Computed values

Calculations on ZrLiGe in I4/mmm with r²SCAN yield a formation energy per atom of -0.7 eV per atom.

Calculations on ZnHg5S2Te4 in Cm, No. 8 with PBEsol yield a formation energy per atom of -0.2 eV per atom.